Compound	Case	Theory	Remark	S − ΣS(free reactants) at 298 K, 1 bar [J/(mol K)]
product complex for the gas-phase protonolysis reaction Rh(CH3O)F5 + CH3OH → Rh(CH3O)2F4 + HF	spin multiplicity 2	ωB97X-D3(BJ)	spin-contaminated; a ground state's spin is unsure	-155.4